Computed values

Compound & Space group & Functional & Remark & Enthalpy of formation [eV/atom] \\
\hline
Dy2V10Fe3 & P4/mbm & PBE & - & 0.38 \\
EuCr4Al8 & I4/mmm & PBE+U & - & -0.12 \\
ScTaAl2As2 & F222 & PBEsol & - & -0.46 \\
Os4Hg3Si3 & C2/m & revTPSS & doubtful: it includes the strain energy of another functional's geometry & 0.15 \\
MnCuCoNi5 & Pmmm & SevenNet-0 (machine-learned potential) & - & 0.03 \\
ordered In1.5Al0.5O3 & Cm & PBE & doubtful: it includes the strain energy of another functional's geometry & -1.73 \\
TbEuNi2B8 & I4/mmm & PBE+U & - & -0.48 \\
Rb4PtPdF12 & R-3m & SCAN & doubtful: it includes the strain energy of another functional's geometry & -2.38 \\
Ta6WSi7 & C2/m & SCAN & doubtful: it includes the strain energy of another functional's geometry & -0.05 \\
ordered Hf0.5Zr0.5N & P4/mmm & PET-MAD-S 1.6 (machine-learned potential) & - & -1.94 \\
NaAuHg & P-6m2 & SevenNet-0 (machine-learned potential) & - & -0.26 \\
GaTaC2 & P63mc & r2SCAN & doubtful: it includes the strain energy of another functional's geometry & 0.15 \\